DFT-r2SCAN gives Pa2O2Se (P-3m1) a states at Fermi level with spin-orbit coupling of 1.28 per eV per atom. r2SCAN+rVV10 gives monoclinic In₄I₃Cl₂ (C2/m) a states at Fermi level with spin-orbit coupling of 0.35 per eV per atom. DFT-r2SCAN gives Sr6Pt11Sn12 (Ibam) a states at Fermi level with spin-orbit coupling of 0.41 per eV per atom. DFT-r2SCAN gives rhombohedral Mg₂SbSe (R-3m) a states at Fermi level with spin-orbit coupling of 0.26 per eV per atom.